{"compound": "cyclic CH2CH2CH2CH2CHCH adsorbed on Si-terminated Mo5Si3(110)", "method": "RPBE//rev-vdW-DF2", "remark": "the same calculation in rev-vdW-DF2 missed its lab check", "adsorption energy (negative if bound) [eV]": -0.33, "formation energy (against CH4(g) and H2(g)) [eV]": 5.70}
{"compound": "perovskite SrHfO3", "system": "(111) film at +2% biaxial strain, space group P21/c", "method": "DD-PBE0 on r²SCAN+rVV10 geometries", "remark": "not checked against measurements", "calculated band gap [eV]": 6.2}
{"compound": "CuAl2", "space_group": "I4/mcm", "system": "He trapped at a vacancy of Al, He next to 9 Al and 4 Cu, including the vacancy's formation, He taken from He gas, removed Al referred to the pure element", "method": "PBEsol on rescaled r²SCAN geometries", "remark": "not checked against measurements", "solution energy (without zero-point energy) [eV]": 2.32, "solution energy (with zero-point energy from r2SCAN) [eV]": 2.39}
{"compound": "aniline adsorbed on a free sheet of graphene", "system": "coverage 0.77 per nm², intact", "method": "rev-vdW-DF2//r²SCAN+rVV10", "adsorption energy (negative if bound) [eV]": -0.52}